First-principles data

## Al15 Cu3 S23 Te1 in P1, No. 1
derived from HSE06, and from the study of doping limits (r2SCAN+rVV10, against HSE06's band edges) results
separation of the n-type and p-type Fermi-level pinning energies: 1.21 eV

## Ti8O15 in C2/m, start: r²SCAN
G0W0 from r2SCAN results
quasiparticle residue ZF at the Fermi surface in G₀W₀ starting from r2SCAN: 0.57
G0W0/r2SCAN relative band narrowing at EF: -12 %
r2SCAN+G0W0 occupied QP bandwidth: 0.33 eV

## S3 Se3 Zr2 in Pm, No. 6
DFT (r2SCAN) results
formation enthalpy: -1.34 eV per atom

## (110) Ni1 O6 Si2 Zn1 surface in C2/c, No. 15
DFT (r2SCAN) results
r²SCAN adsorption energy E_ads of molecularly adsorbed H2: -0.14 eV

## (02-21) Al1 Nb6 Tc7 surface in R-3, No. 148
DFT (r2SCAN) results
surface formation energy: 3.07 J/m^2

## Ge17 Y6 in P-62m, No. 189
DFT (r2SCAN) results
bulk modulus B0: 71 GPa

## MgCuGa2 in P4/mmm, (110) surface
DFT (r2SCAN) results
E_vac − EF: 3.94 eV

## Ag1 I1 Mn14 S14 in I-4, No. 82
hybrid DFT (HSE06) results
maximum atomic magnetic moment μ_max: 4.32 μ_B
magnetic polarization J: 0.00 T
energy change from FM to the most stable non-FM ordering: -105.3 meV per magnetic atom

## Cs1 O2 Sc1 in Pbca, No. 61
DFT (r2SCAN) results
elongation of the Wulff polyhedron: 1.01
equilibrium crystal shape (ECS) flatness: 1.02
fraction of the Wulff shape covered by the predominant {hkl} family: 43 %
average surface energy of the equilibrium crystal shape: 0.85 J/m^2
E_f of a 5 nm nanoparticle: -2.774 eV per atom
degree of sphericity of the equilibrium crystal habit: 0.90

## Sn3 V1 in P42/mnm, No. 136
DFT (PBEsol) results
shear modulus μ: 41 GPa
E: 106 GPa

## Rb27Li5Si32 in P1
hybrid DFT (HSE06) results
net spin moment: 0.00 μ_B/atom

## Cr1 O3 Sr1 in P4/mmm, No. 123
hybrid DFT (HSE06) results
calculated E_gap: 2.02 eV

## (21-30) Hf2 In1 surface in P63/mmc, No. 194
DFT (r2SCAN) results
surface formation energy: 1.64 J/m^2

## MgBe2(PO4)2 in C2/c, gap: HSE06, wavelength: 589, thickness: 500
an independent-particle absorption spectrum (r2SCAN, shifted to HSE06's gap) results
calculated optical absorption edge minus bandgap: 0.60 eV
refractive index at a wavelength of 589 nm: 1.57
birefringence Δn at 589 nm: 0.017

## monoclinic Na2CoSiO4
r2SCAN+U results
formation enthalpy: -2.29 eV per atom

## Ba3 Ir2 O9 in P63/mmc, No. 194
hybrid DFT (HSE06) results
calculated E_gap: 2.04 eV